Computed values

Q: What does DFT (r2SCAN) give for Sc2InAuO6 (P-1)?
A: The mean high-frequency relative permittivity is 5.287 and the directionally averaged long-wavelength refractive index is 2.299.

Q: What does DFT-PBEsol give for PdAu<sub>2</sub>In<sub>4</sub> (R-3m, rhombohedral)?
A: The electronic density of states near the Fermi level (within about 0.2 eV) is 0.373 states/eV per atom.

Q: What does DFT-PBEsol give for FeCu2Sn4 (I4/mmm)?
A: The lowest zone-center optical phonon frequency (negative if imaginary) is -60.15 1/cm.

Task: estimate the r²SCAN+SOC result for Zn<sub>3</sub>Hg<sub>3</sub>Se<sub>2</sub>S<sub>4</sub> (Cm, monoclinic).
Answer: hole effective mass m<sub>h</sub>* harmonically averaged over directions 0.231 m_0

Task: estimate the HISS result for NbVW (P-3m1, trigonal) (under +3.6% shear between [0001] and [1-100]) (remark: doubtful: it relaxed to a cell whose proportions differ from the given one's by over 8%; without LO-TO splitting).
Answer: highest-frequency Γ mode without LO–TO splitting 298 1/cm

Task: estimate the v2-sregTM result for YInW2O8 (P-3m1) (remark: doubtful).
Answer: hole effective mass m<sub>h</sub>* harmonically averaged over directions 2.015 m_0

Task: estimate the DFT (LDA) result for Sc3Ni2Cd (P4/mmm).
Answer: electronic density of states near the Fermi level (within about 0.2 eV) 0.716 states/eV per atom

Task: estimate the DFT (r2SCAN) result for LaPt<sub>4</sub>Zn (F-43m, cubic).
Answer: lowest zone-center optical phonon frequency (negative if imaginary) 33.20 1/cm

Q: What does DFT (r2SCAN) give for GaAlBAs<sub>3</sub> (P3m1, trigonal) (at p = 2.5 GPa)?
A: The ΔV/V<sub>0</sub> is -2.751 %.

Task: estimate the DFT-PBEsol result for AlBN<sub>2</sub> (R3m, rhombohedral) (uniaxial strain ε = +0.75% along [0001]).
Answer: calculated minimum direct energy gap 3.615 eV

Task: estimate the DFT-PBEsol result for MgCa<sub>2</sub>F<sub>6</sub> (P-31m, trigonal) (uniaxial strain ε = +1.5% along [0001]).
Answer: calculated band gap E<sub>g</sub> 6.82 eV

Q: What does DFT (r2SCAN) give for ordered In<sub>0.5</sub>Ga<sub>0.5</sub>Al<sub>2</sub>NAs<sub>2</sub> (Cm, monoclinic)?
A: The electronic density of states near the Fermi level (within about 0.4 eV) is 0.066 states/eV per atom and the formation energy referenced to the P3m1 phases of InAl<sub>2</sub>NAs<sub>2</sub> and GaAl<sub>2</sub>NAs<sub>2</sub> is -5.559 meV per atom.

Q: What does evGW@r²SCAN give for ordered Hg<sub>0.5</sub>Zn<sub>0.5</sub>BeSSe (Cmm2, orthorhombic)?
A: The calculated band gap E<sub>g</sub> is 2.75 eV.

Task: estimate the DFT (LDA) result for Sc<sub>3</sub>GaO (P6<sub>3</sub>/mmc, hexagonal).
Answer: formation energy per atom -1.71 eV atom⁻¹

Task: estimate the DFT (r2SCAN) result for B5N2P2As (I-4m2) (at 7.5 GPa).
Answer: unit cell dimension a 2.972 Å, length of lattice vector c 21.09 Å, density 3.903 g/cm³, mean distance to the closest neighbouring atom 1.782 Å, minimum first-shell coordination distance d<sub>min</sub> of B 1.703 Å and longest B bond length in the first coordination shell 1.892 Å

Task: estimate the DFT (r2SCAN) result for Ti<sub>3</sub>TaZn<sub>2</sub> (P-3m1, trigonal).
Answer: ρ × λ parallel to the c axis 10.26 10⁻¹⁶ Ω m²

Q: What does OFR2 give for ordered Sc<sub>2</sub>Te<sub>2.5</sub>Se<sub>0.5</sub> (C2, monoclinic) (remark: doubtful)?
A: The electron band mass is 0.77 m_0.

Task: estimate the DFT-PBEsol result for KLi2Sb (Amm2) (remark: doubtful: the cell's symmetry or starting geometry may have kept it from a lower structure).
Answer: volume per atom 29.1 Å^3/atom

Q: What does DFT-PBEsol give for TlSbTeO<sub>6</sub> (P312, trigonal)?
A: The volume per atom is 16.6 Å^3/atom.

Q: What does DFT (r2SCAN) give for BeZnSnSiP<sub>4</sub> (I-4, tetragonal)?
A: The density is 3.674 g/cm³, the mean distance to the closest neighbouring atom is 2.281 Å, the unit cell dimension a is 5.367 Å, the length of lattice vector c is 10.83 Å and the ⟨d<sub>NN</sub>⟩ (Zn site, 4-fold coordination) is 2.345 Å.

Q: What does DFT-PBEsol give for RuRh<sub>2</sub>Zn (P4/mmm, tetragonal)?
A: The C13 is 185.7 GPa, the C33 is 314.2 GPa, the C44 is 154.5 GPa, the Drude ħω_p (rms average over x, y and z) is 5.872 eV, the ab-plane unscreened plasma frequency is 6.396 eV and the c-axis Drude plasma frequency is 4.650 eV.

Task: estimate the MACE-MPA-0 (machine-learned potential) result for Be<sub>4</sub>S<sub>3</sub>O (Amm2, orthorhombic).
Answer: volume per atom 12.9 Å^3/atom

Q: What does PET-OMAD-S (machine-learned potential) give for LaSbS<sub>2</sub>F<sub>2</sub> (Pmn2<sub>1</sub>, orthorhombic) (biaxial ε<sub>∥</sub> = +1.5%, (001) plane)?
A: The volume per atom is 19.0 Å^3/atom.

Q: What does DFT-PBEsol give for CoNi<sub>2</sub>Si<sub>6</sub> (P-3m1, trigonal)?
A: The formation energy per atom is -0.52 eV atom⁻¹.

Q: What does DFT (r2SCAN) give for Al<sub>2</sub>InP<sub>3</sub> (P6<sub>3</sub>22, hexagonal) (under biaxial strain of -3.6% in the (10-10) plane, other dimensions fixed) (remark: without LO-TO splitting)?
A: The highest-frequency Γ mode without LO–TO splitting is 407 1/cm.

Q: What does TPSS give for Pb<sub>3</sub>As<sub>4</sub> (P-43m, cubic)?
A: The formation energy per atom is 0.24 eV atom⁻¹.

Q: What does PET-OMat-S (machine-learned potential) give for Mo<sub>3</sub>Cr<sub>5</sub> (P4/mmm, tetragonal)?
A: The lowest zone-center optical phonon frequency (negative if imaginary) is 80.98 1/cm.

Q: What does DFT-PBEsol give for Ni<sub>6</sub>SiSb (P4/mmm, tetragonal) (remark: without LO-TO splitting)?
A: The highest-frequency Γ mode without LO–TO splitting is 325 1/cm.

Q: What does r²SCAN+D3(BJ) give for Cs<sub>2</sub>AgAlCl<sub>6</sub> (Fm-3m, cubic) (remark: without LO-TO splitting)?
A: The highest-frequency Γ mode without LO–TO splitting is 316 1/cm.

Q: What does hybrid DFT (HSE06) give for Sn<sub>2</sub>ZrF<sub>8</sub> (C2/m, monoclinic) (remark: doubtful: it includes the strain energy of another functional's geometry)?
A: The formation energy per atom is -3.01 eV atom⁻¹.

Q: What does rev-vdW-DF2 give for MoSnS<sub>2</sub>Se<sub>2</sub> (Pm, monoclinic)?
A: The electronic density of states near the Fermi level (within about 0.2 eV) is 0.329 states/eV per atom, the VRH shear modulus G is 21.49 GPa, the modulus of elasticity (Hill average) is 53.13 GPa and the Poisson's ratio from the Hill-averaged bulk and shear moduli is 0.236.

Task: estimate the PET-OMAD-S (machine-learned potential) result for CuPt<sub>3</sub>Cd<sub>8</sub> (Pm-3m, cubic).
Answer: formation energy per atom -0.10 eV atom⁻¹